Computed values

With PBEsol, we obtain for a (101)-oriented ScPdGa surface [Pnma] a work function of 3.76 eV.
With r2SCAN, we obtain for Ta2ReSeS5 [Cm] a ΔEf of -1.03 eV per atom.
Calculations on a (110)-oriented SrAcCrO4 surface [I4mm] with the study of adsorption in HSE06+D4 (starting from r²SCAN's structures) yield an energy of adsorption of CO from the D4-corrected HSE06 hybrid functional of -0.91 eV.
With r²SCAN+rVV10, we obtain for Cu4TeS3 [Pmn21] (remark: with most of the surface rearranged) an elongation of the equilibrium morphology of 1, a flatness of the equilibrium crystal habit of 1.003, a relative area of the most exposed facet family in the Wulff construction of 22 %, an average surface energy γ_avg of the Wulff particle of 0.58 J m-2, an E_f of a 5 nm nanoparticle of -0.116 eV per atom and a sphericity of the equilibrium crystal shape of 0.96.
Calculations on a (10-10)-oriented LaVGe3 surface [P63/mmc] with RPBE yield an adsorption energy of CO calculated with the RPBE functional of -0.34 eV.
With r2SCAN, we obtain for In18TiMo2O36 [P1] a ΔEf of -1.86 eV per atom.
With r²SCANh, we obtain for Mg2TaN3 [Cmc21] a computed smallest direct band-gap energy Eg,dir of 4.30 eV, a bandgap calculated with spin–orbit coupling (SOC) of 4.11 eV, a density ρ of 5.73 g/cm^3 and an E_compound − E_competing phases of 59 meV per atom.
With r²SCAN+rVV10, we obtain for MnGeTe3 [R-3] an interlayer slip barrier per unit area of 2.12 meV/Å^2 and an interlayer sliding barrier (at the harder gap if there are two) of 2.12 meV/Å^2.
With r²SCAN+U, we obtain for Cu32Cd15CrO64 [C2] a ΔEf of -0.86 eV per atom.
Calculations on InAsTe3 [P21/c] with r2SCAN yield a density ρ of 5.24 g/cm^3, an E_compound − E_competing phases of 128 meV per atom and a cohesive energy of 2.51 eV per atom.
With r2SCAN, we obtain for ordered TiGe0.25Si1.75 [P-1] (face: (2 2 1)) a (221) surface energy (lowest-energy termination) of 1.27 J m-2 and a work function Φ of the (221) surface (lowest-energy termination) of 4.75 eV.
With r²SCAN+U, we obtain for a (210)-oriented elpasolite Rb2KFeF6 surface a surface formation energy of 0.45 J m-2.
Calculations on Pa4Al3 [P6/mmm] with r2SCAN yield a computed bandgap of 0.00 eV.
Calculations on Li2VSiO5 [P4/nmm] (element: V) with PBEsol+U+V (U and V by linear response) yield a largest atomic magnetic moment from PBEsol+U+V of 0.71 μB.
Calculations on Mg3Te2Se [Cmc21] with HSE06 yield a computed bandgap of 3.31 eV.
Calculations on YZn12 [I4/mmm] with r2SCAN (remark: with most of the surface rearranged) yield an elongation of the equilibrium morphology of 1, a flatness of the equilibrium crystal habit of 1.17, a relative area of the most exposed facet family in the Wulff construction of 39 %, an average surface energy γ_avg of the Wulff particle of 1.136 J m-2, an E_f of a 5 nm nanoparticle of -0.081 eV per atom and a sphericity of the equilibrium crystal shape of 0.96.
With r²SCAN+rVV10, we obtain for Cs3SbI [C2/m] a ΔEf of -1.05 eV per atom.
With r2SCAN, we obtain for Zr3SiO [Cmcm] a ΔEf of -1.64 eV per atom.
With r2SCAN, we obtain for SrCo2Al9 [P6/mmm] a magnetic moment per atom of 0.00 μB per atom.
Calculations on RuSbS [P21/c] with HSE06 yield a computed smallest direct band-gap energy Eg,dir of 1.78 eV, a density ρ of 7.80 g/cm^3 and an E_compound − E_competing phases of -4 meV per atom. Measurements on RuSbS (P21/c) find a density of 7.76 g/cm³ (arsenopyrite type, 298 K, X-ray density).
With r2SCAN, we obtain for Tl3VO4 [Imm2] a magnetic moment per atom of 0.00 μB per atom.
With r²SCAN+rVV10, we obtain for Sc4GeN3 [P63/mmc] a ΔEf of -1.90 eV per atom.
With r2SCAN, we obtain for Hf2Fe3Si [P63/mmc] a magnetovolume expansion of 5.01 % and a unit-cell deformation ΣM between spin-polarised and non-spin-polarised structures of 2.07 %.
Calculations on a (001)-oriented Magnéli phase V3O5 surface [P2/c] with r²SCAN+U yield an IP of 5.16 eV.